Simulation summary

When Pt5PdW2 (C222, orthorhombic) is calculated with HSE06 hybrid DFT (remark: doubtful: it includes the strain energy of another functional's geometry), the alloy formation enthalpy from the I4/mmm parent compounds WPd3 and WPt3 is -13.42 meV atom⁻¹.